Simulation summary

Task: estimate the DFT-LDA result for Ti3NbW2Ag2 (Pmm2) (at 3 GPa).
Answer: density of states within about 0.2 eV of the Fermi energy 0.978 states/eV per atom

Q: What does r2SCAN+D3(BJ)-ATM give for Ca6Ga2O (Fm-3m, no. 225)?
A: The formation energy from the elements is -0.93 eV atom⁻¹.